Relaxed structures from a DFT study of Zr on Si's site at the 90° Shockley partial in Si (Fd-3m)

They can include metastable forms and reference structures, such as a clean host or a free molecule. Learned potentials proposed many of the starting structures, and made any amorphous part.

The defect in the dipole's cell (Si575Zr, charge +2), relaxed in r2SCAN:
576
Lattice="18.8602 -18.9094 0.0129 21.0645 18.9094 -0.0214 0 0 15.3992" pbc="T T T"
Si 21.823 -15.351 0.011
Si 21.73 -12.992 0.01
Si 23.918 -12.165 0.014
Si 17.25 -9.849 0.008
Si 23.895 -9.821 0.016
Si 19.478 -9.063 0.012
Si 19.514 -6.7 0.019
Si 26.127 -6.702 0.021
Si 8.264 -5.882 0.002
Si 15.07 -5.901 0.006
Si 21.742 -5.911 0.022
Si 28.343 -5.949 0.047
Si 21.845 -3.551 0.03
Si 15.171 -3.534 0.01
Si 3.682 -2.757 0.009
Si 17.445 -2.761 0.016
Si 24.079 -2.767 0.031
Si 17.744 -0.411 0.025
Si 24.347 -0.413 0.016
Si 1.076 0.395 0.006
Si 19.983 0.393 0.014
Si 20.262 2.744 0.017
Si 26.985 2.701 -0.008
Si 7.337 2.79 0
Si 13.746 2.891 0.023
Si 22.508 3.543 0.019
Si 29.307 3.458 0.019
Si 15.956 3.599 0.017
Si 16.018 5.935 0.017
Si 22.618 5.904 0.01
Si 29.352 5.855 0.003
Si 11.645 6.737 -0.008
Si 18.229 6.702 0.01
Si 24.86 6.682 0.011
Si 18.253 9.049 0.007
Si 11.642 9.06 0.002
Si 24.895 9.05 0.001
Si 13.853 9.81 0.036
Si 20.459 9.845 -0.002
Si 27.128 9.835 0.006
Si 20.425 12.203 -0.011
Si 27.106 12.211 -0.008
Si 22.635 12.993 -0.013
Si 28.389 -3.607 0.079
Si 30.591 -2.851 0.142
Si 3.342 -0.398 0.068
Si 7.628 0.427 0.067
Si 13.831 12.141 0.071
Si 13.354 0.608 0.271
Si 31.235 -0.674 0.87
Si 11.137 0.613 1.258
Si 33.427 -0.628 1.69
Si 11.724 -3.426 1.806
Si 37.626 0.385 1.823
Si 10.577 2.864 1.764
Si 16.293 -16.157 1.905
Si 18.502 -15.356 1.922
Si 18.406 -12.996 1.925
Si 25.02 -12.959 1.925
Si 13.887 -12.265 1.92
Si 20.617 -12.206 1.931
Si 13.887 -9.87 1.92
Si 20.59 -9.847 1.935
Si 27.186 -9.82 1.919
Si 16.126 -9.07 1.934
Si 29.407 -9.1 1.942
Si 9.433 -9.042 1.931
Si 22.799 -9.049 1.941
Si 16.163 -6.693 1.943
Si 22.83 -6.696 1.947
Si 9.439 -6.637 1.921
Si 18.409 -5.916 1.945
Si 25.047 -5.918 1.945
Si 11.69 -5.826 1.865
Si 4.835 -3.533 1.937
Si 33.763 -2.929 1.92
Si 7.061 -2.706 1.949
Si 14.062 -2.704 1.915
Si 23.267 0.395 1.939
Si 16.97 2.75 1.947
Si 23.61 2.742 1.937
Si 4.07 2.761 1.925
Si 32.721 3.364 1.896
Si 19.196 3.538 1.946
Si 6.225 3.607 1.903
Si 12.712 3.726 1.928
Si 32.713 5.786 1.901
Si 19.301 5.894 1.936
Si 25.985 5.876 1.928
Si 12.733 6.033 1.94
Si 14.952 6.729 1.944
Si 21.523 6.693 1.935
Si 8.341 6.765 1.87
Si 28.268 9.037 1.927
Si 21.559 9.055 1.926
Si 17.157 9.839 1.929
Si 23.783 9.845 1.924
Si 17.12 12.183 1.92
Si 23.759 12.212 1.915
Si 19.31 12.991 1.909
Si 25.983 13.009 1.917
Si 19.203 15.346 1.89
Si 21.391 16.146 1.894
Si 21.027 18.5 1.871
Si 29.405 -6.78 1.958
Si 31.597 -6.008 2.026
Si 18.515 -3.551 1.955
Si 25.136 -3.564 1.958
Si 20.764 -2.761 1.955
Si 27.352 -2.799 1.995
Si 14.535 -0.375 2.019
Si 21.016 -0.407 1.954
Si 27.597 -0.442 1.958
Si 4.476 0.414 1.985
Si 16.756 0.395 1.978
Si 30.385 2.604 2.004
Si 25.901 3.499 1.952
Si 28.244 6.636 1.951
Si 14.956 9.056 1.955
Si 31.569 -3.674 2.093
Si 6.789 -0.341 2.101
Si 29.82 0.281 2.42
Si 11.237 -0.344 3.465
Si 34.303 0.348 3.676
Si 9.468 3.681 3.699
Si 19.63 -16.148 3.847
Si 15.059 -13.011 3.841
Si 10.548 -9.873 3.85
Si 12.776 -9.035 3.837
Si 12.793 -6.635 3.821
Si 8.313 -3.388 3.847
Si 3.655 -2.762 3.846
Si 10.663 -2.65 3.753
Si 3.313 -0.403 3.842
Si 36.591 -0.417 3.76
Si 1.071 0.4 3.799
Si 33.983 2.707 3.802
Si 13.685 2.78 3.835
Si 36.206 3.532 3.81
Si 9.448 6.007 3.773
Si 31.607 6.63 3.835
Si 18.241 9.031 3.849
Si 24.914 9.062 3.843
Si 20.448 9.836 3.847
Si 27.152 9.861 3.845
Si 20.416 12.196 3.835
Si 27.15 12.255 3.836
Si 22.623 12.987 3.833
Si 22.516 15.347 3.82
Si 18.112 16.141 3.822
Si 21.823 -15.347 3.858
Si 21.725 -12.993 3.857
Si 17.283 -12.216 3.85
Si 23.921 -12.198 3.859
Si 23.886 -9.852 3.863
Si 17.259 -9.849 3.855
Si 19.484 -9.064 3.86
Si 26.088 -9.072 3.851
Si 19.521 -6.702 3.865
Si 26.093 -6.743 3.871
Si 28.309 -6.04 3.877
Si 15.055 -5.875 3.866
Si 21.745 -5.909 3.871
Si 8.326 -5.804 3.855
Si 28.329 -3.73 3.905
Si 21.852 -3.551 3.875
Si 34.827 -3.632 3.872
Si 15.13 -3.498 3.877
Si 24.078 -2.764 3.881
Si 17.424 -2.749 3.883
Si 17.723 -0.398 3.946
Si 24.301 -0.407 3.868
Si 13.434 0.422 3.91
Si 19.991 0.391 3.915
Si 26.52 0.368 3.859
Si 20.274 2.743 3.87
Si 26.984 2.697 3.899
Si 7.292 2.893 3.854
Si 15.903 3.546 3.866
Si 22.523 3.539 3.868
Si 29.358 5.817 3.894
Si 15.995 5.897 3.867
Si 22.631 5.904 3.856
Si 18.21 6.679 3.857
Si 24.876 6.684 3.853
Si 11.643 6.769 3.862
Si 11.639 9.089 3.873
Si 13.858 9.813 3.883
Si 13.843 12.138 3.914
Si 16.029 12.938 3.86
Si 30.464 -2.868 4.043
Si 29.316 3.413 3.954
Si 7.702 0.603 4.116
Si 29.871 -0.638 4.624
Si 9.905 0.605 5.122
Si 27.683 -0.614 5.625
Si 10.444 2.849 5.632
Si 11.712 -3.436 5.738
Si 33.426 -0.44 5.676
Si 37.723 0.401 5.671
Si 8.354 6.747 5.722
Si 19.223 15.341 5.746
Si 21.412 16.146 5.749
Si 21.115 18.511 5.72
Si 16.296 -16.153 5.762
Si 18.505 -15.357 5.775
Si 18.407 -12.996 5.779
Si 25.017 -12.944 5.798
Si 13.939 -12.205 5.768
Si 20.618 -12.21 5.785
Si 20.585 -9.852 5.788
Si 13.915 -9.829 5.762
Si 27.193 -9.827 5.773
Si 22.793 -9.063 5.788
Si 29.401 -9.065 5.808
Si 9.432 -9.047 5.776
Si 16.15 -9.049 5.778
Si 16.183 -6.681 5.781
Si 22.818 -6.715 5.798
Si 29.4 -6.741 5.824
Si 9.436 -6.646 5.776
Si 18.428 -5.908 5.79
Si 25.028 -5.947 5.798
Si 11.683 -5.833 5.759
Si 25.091 -3.612 5.813
Si 4.817 -3.543 5.764
Si 18.54 -3.548 5.796
Si 27.298 -2.902 5.816
Si 20.792 -2.754 5.805
Si 33.71 -2.804 5.765
Si 7.03 -2.706 5.761
Si 14.02 -2.699 5.824
Si 21.09 -0.404 5.826
Si 4.304 0.406 5.799
Si 23.339 0.397 5.831
Si 16.955 2.743 5.794
Si 23.609 2.75 5.8
Si 4.07 2.773 5.772
Si 19.188 3.531 5.789
Si 25.879 3.523 5.806
Si 32.86 3.513 5.76
Si 6.231 3.628 5.797
Si 12.658 3.581 5.762
Si 12.701 5.927 5.774
Si 19.298 5.891 5.781
Si 25.978 5.892 5.786
Si 32.783 5.885 5.756
Si 14.916 6.689 5.79
Si 21.522 6.687 5.778
Si 28.233 6.66 5.794
Si 14.939 9.029 5.803
Si 28.262 9.05 5.773
Si 21.558 9.05 5.77
Si 17.151 9.803 5.776
Si 23.782 9.836 5.766
Si 17.131 12.144 5.767
Si 23.754 12.204 5.756
Si 19.314 12.982 5.761
Si 25.973 13.002 5.754
Si 31.608 -6.006 5.851
Si 31.584 -3.683 5.909
Si 6.518 -0.373 5.87
Si 16.59 0.401 5.866
Si 30.639 2.683 5.864
Si 14.267 -0.338 5.957
Si 31.26 0.385 6.168
Si 9.808 -0.374 7.308
Si 34.545 0.374 7.545
Si 10.411 -2.68 7.594
Si 36.746 -0.411 7.619
Si 9.462 3.674 7.591
Si 9.438 5.998 7.649
Si 19.635 -16.147 7.703
Si 21.827 -15.348 7.711
Si 15.069 -12.993 7.699
Si 21.734 -12.988 7.711
Si 17.291 -12.201 7.707
Si 23.921 -12.16 7.715
Si 10.551 -9.859 7.703
Si 17.262 -9.834 7.709
Si 23.9 -9.816 7.717
Si 19.489 -9.052 7.714
Si 12.787 -9.05 7.688
Si 26.109 -9.034 7.699
Si 12.817 -6.665 7.671
Si 19.526 -6.688 7.721
Si 26.137 -6.691 7.722
Si 8.262 -5.88 7.698
Si 15.073 -5.897 7.707
Si 21.755 -5.9 7.726
Si 28.351 -5.922 7.748
Si 34.824 -3.644 7.659
Si 8.186 -3.506 7.69
Si 15.173 -3.531 7.711
Si 21.869 -3.538 7.736
Si 3.686 -2.756 7.707
Si 17.448 -2.759 7.719
Si 24.108 -2.749 7.741
Si 17.752 -0.41 7.731
Si 24.506 -0.409 7.709
Si 26.849 0.333 7.674
Si 1.089 0.399 7.707
Si 19.995 0.392 7.725
Si 20.263 2.744 7.717
Si 27.041 2.699 7.692
Si 34.016 2.705 7.685
Si 7.334 2.791 7.699
Si 13.744 2.89 7.723
Si 29.345 3.436 7.733
Si 22.509 3.541 7.718
Si 36.225 3.549 7.681
Si 15.953 3.599 7.715
Si 29.367 5.836 7.706
Si 16.017 5.935 7.715
Si 22.619 5.903 7.707
Si 11.644 6.743 7.694
Si 18.229 6.699 7.707
Si 24.859 6.683 7.705
Si 31.612 6.651 7.681
Si 18.256 9.044 7.702
Si 11.642 9.068 7.707
Si 24.894 9.052 7.696
Si 13.854 9.818 7.729
Si 20.461 9.844 7.695
Si 27.124 9.847 7.69
Si 20.429 12.202 7.686
Si 27.103 12.219 7.683
Si 16.033 12.929 7.677
Si 22.638 12.993 7.684
Si 22.54 15.354 7.677
Si 18.117 16.131 7.666
Si 28.407 -3.575 7.77
Si 3.349 -0.397 7.767
Si 7.621 0.426 7.764
Si 13.837 12.15 7.76
Si 30.623 -2.843 7.874
Si 13.348 0.608 7.97
Si 31.202 -0.595 8.334
Si 11.131 0.613 8.957
Si 33.405 -0.619 9.306
Si 11.722 -3.423 9.505
Si 10.575 2.864 9.463
Si 16.316 -16.148 9.621
Si 18.52 -15.346 9.63
Si 18.417 -12.986 9.63
Si 25.022 -12.956 9.626
Si 13.9 -12.247 9.622
Si 20.627 -12.197 9.634
Si 13.895 -9.856 9.62
Si 20.599 -9.837 9.636
Si 27.19 -9.813 9.62
Si 16.134 -9.06 9.635
Si 29.407 -9.081 9.645
Si 9.432 -9.031 9.627
Si 22.81 -9.037 9.643
Si 16.17 -6.684 9.643
Si 22.849 -6.683 9.649
Si 9.438 -6.629 9.62
Si 18.417 -5.908 9.645
Si 25.067 -5.896 9.65
Si 11.69 -5.821 9.564
Si 4.835 -3.533 9.638
Si 33.776 -2.911 9.601
Si 7.061 -2.706 9.649
Si 14.06 -2.702 9.614
Si 21.071 -0.401 9.647
Si 23.352 0.388 9.615
Si 37.714 0.402 9.577
Si 23.622 2.743 9.63
Si 4.072 2.763 9.627
Si 16.969 2.752 9.645
Si 32.744 3.403 9.605
Si 19.195 3.54 9.644
Si 25.906 3.502 9.622
Si 6.226 3.609 9.604
Si 12.711 3.725 9.627
Si 32.728 5.814 9.6
Si 19.3 5.896 9.635
Si 25.984 5.881 9.619
Si 12.733 6.033 9.638
Si 14.951 6.731 9.641
Si 21.523 6.694 9.631
Si 28.231 6.68 9.613
Si 8.343 6.771 9.571
Si 14.957 9.058 9.65
Si 21.56 9.056 9.624
Si 28.26 9.065 9.609
Si 17.161 9.831 9.624
Si 23.783 9.845 9.621
Si 17.128 12.171 9.612
Si 23.76 12.212 9.614
Si 19.318 12.983 9.611
Si 25.983 13.009 9.615
Si 19.216 15.336 9.595
Si 21.405 16.141 9.599
Si 21.084 18.501 9.601
Si 29.409 -6.755 9.663
Si 31.611 -6.012 9.721
Si 18.526 -3.543 9.655
Si 25.177 -3.541 9.664
Si 20.779 -2.753 9.653
Si 27.402 -2.76 9.708
Si 14.531 -0.374 9.716
Si 27.782 -0.418 9.727
Si 4.476 0.414 9.69
Si 16.75 0.397 9.674
Si 30.416 2.663 9.714
Si 31.602 -3.689 9.803
Si 6.788 -0.34 9.802
Si 30.044 0.338 10.116
Si 11.235 -0.343 11.164
Si 34.267 0.308 11.331
Si 36.576 -0.423 11.448
Si 9.468 3.681 11.399
Si 15.055 -13.016 11.542
Si 10.55 -9.858 11.547
Si 12.777 -9.026 11.536
Si 12.795 -6.628 11.52
Si 34.836 -3.65 11.544
Si 8.313 -3.388 11.548
Si 10.662 -2.65 11.453
Si 1.093 0.403 11.53
Si 33.976 2.678 11.498
Si 13.685 2.78 11.533
Si 36.197 3.523 11.515
Si 9.448 6.006 11.472
Si 24.873 6.688 11.544
Si 31.603 6.652 11.525
Si 18.242 9.031 11.55
Si 24.912 9.064 11.542
Si 20.449 9.833 11.549
Si 27.15 9.866 11.543
Si 20.418 12.192 11.539
Si 27.149 12.258 11.537
Si 16.036 12.926 11.546
Si 22.626 12.983 11.537
Si 22.519 15.342 11.527
Si 18.117 16.139 11.517
Si 19.639 -16.145 11.556
Si 21.83 -15.341 11.563
Si 21.732 -12.986 11.559
Si 17.279 -12.218 11.552
Si 23.929 -12.185 11.56
Si 17.259 -9.85 11.555
Si 23.901 -9.835 11.563
Si 19.485 -9.062 11.56
Si 26.105 -9.045 11.552
Si 19.525 -6.699 11.564
Si 26.129 -6.706 11.573
Si 28.346 -5.964 11.588
Si 15.056 -5.871 11.565
Si 21.752 -5.903 11.57
Si 8.326 -5.802 11.555
Si 28.411 -3.631 11.622
Si 15.131 -3.494 11.575
Si 21.866 -3.544 11.573
Si 3.659 -2.766 11.553
Si 24.097 -2.75 11.578
Si 17.424 -2.746 11.578
Si 3.328 -0.406 11.559
Si 17.727 -0.396 11.635
Si 24.37 -0.396 11.568
Si 13.431 0.422 11.608
Si 19.998 0.393 11.591
Si 26.616 0.382 11.584
Si 20.275 2.746 11.566
Si 26.986 2.73 11.579
Si 7.292 2.892 11.555
Si 15.902 3.548 11.565
Si 22.523 3.541 11.555
Si 29.27 3.548 11.582
Si 15.994 5.9 11.566
Si 22.629 5.906 11.552
Si 29.333 5.908 11.552
Si 18.211 6.68 11.557
Si 11.643 6.769 11.56
Si 11.639 9.089 11.569
Si 13.861 9.808 11.582
Si 13.847 12.13 11.613
Si 30.578 -2.79 11.749
Si 7.702 0.602 11.817
Si 30.741 -0.465 12.328
Si 9.905 0.605 12.823
Si 33.143 -0.564 13.179
Si 10.445 2.848 13.331
Si 11.713 -3.436 13.438
Si 33.722 -2.844 13.436
Si 27.629 -0.606 13.446
Si 37.682 0.388 13.37
Si 30.536 2.76 13.408
Si 32.811 3.477 13.438
Si 32.757 5.86 13.442
Si 8.354 6.746 13.421
Si 19.213 15.34 13.448
Si 21.09 18.506 13.427
Si 16.285 -16.163 13.462
Si 18.496 -15.362 13.477
Si 18.402 -13.002 13.48
Si 25.018 -12.944 13.498
Si 13.918 -12.222 13.464
Si 20.613 -12.213 13.485
Si 20.583 -9.855 13.487
Si 13.905 -9.841 13.459
Si 27.193 -9.83 13.471
Si 16.141 -9.057 13.477
Si 22.792 -9.063 13.487
Si 29.399 -9.071 13.504
Si 9.431 -9.045 13.477
Si 16.178 -6.687 13.479
Si 22.817 -6.716 13.496
Si 29.398 -6.749 13.52
Si 9.436 -6.644 13.477
Si 18.423 -5.912 13.487
Si 25.028 -5.946 13.496
Si 11.683 -5.832 13.459
Si 18.534 -3.552 13.49
Si 25.097 -3.612 13.507
Si 4.819 -3.548 13.47
Si 27.306 -2.894 13.537
Si 20.785 -2.756 13.495
Si 7.032 -2.707 13.464
Si 14.021 -2.698 13.523
Si 21.07 -0.405 13.505
Si 4.315 0.407 13.511
Si 23.309 0.406 13.489
Si 16.956 2.745 13.493
Si 4.073 2.772 13.475
Si 23.597 2.756 13.493
Si 19.19 3.533 13.487
Si 25.866 3.536 13.484
Si 6.234 3.628 13.498
Si 12.659 3.58 13.461
Si 12.703 5.925 13.471
Si 19.298 5.893 13.483
Si 25.968 5.903 13.483
Si 14.917 6.688 13.491
Si 21.524 6.686 13.478
Si 28.219 6.679 13.484
Si 14.939 9.028 13.505
Si 21.559 9.049 13.472
Si 28.258 9.063 13.478
Si 17.15 9.804 13.477
Si 23.783 9.834 13.469
Si 17.127 12.145 13.467
Si 23.754 12.201 13.46
Si 19.311 12.981 13.462
Si 25.976 12.996 13.46
Si 21.405 16.143 13.452
Si 31.607 -6.035 13.559
Si 31.598 -3.723 13.606
Si 6.524 -0.374 13.577
Si 16.591 0.402 13.558
Si 14.268 -0.337 13.654
Zr 29.664 0.606 14.599
Si 9.814 -0.374 15.01
Si 34.285 0.304 15.124
Si 10.413 -2.682 15.295
Si 36.58 -0.419 15.257
Si 9.464 3.673 15.29
Si 9.439 5.996 15.348
Si 19.63 -16.151 15.401
Si 15.044 -13.02 15.392
Si 17.27 -12.219 15.403
Si 10.546 -9.869 15.402
Si 12.782 -9.058 15.387
Si 26.105 -9.043 15.397
Si 12.814 -6.671 15.37
Si 34.809 -3.647 15.361
Si 8.188 -3.508 15.392
Si 26.613 0.341 15.379
Si 33.955 2.661 15.357
Si 36.179 3.517 15.369
Si 31.609 6.634 15.378
Si 16.023 12.928 15.379
Si 22.535 15.354 15.378
Si 18.095 16.14 15.359
